Simulation summary

We ran HSE06 on r2SCAN geometries on a Ga atom (bonded to 4 O at 1.77 to 1.89 Å) in InGaZnO4 in a low-density amorphous state at 5.53 g/cm³ (non-defective cell, melt-quench realization 3) (remark: such values missed their lab check; a learned potential made the glass) and found that its ⁷¹Ga C_Q is -23.5 MHz.